Computed values

V7Ba8O22 in R-3m, (0001)-oriented surface; DFT (r2SCAN); ionization potential 1.10 eV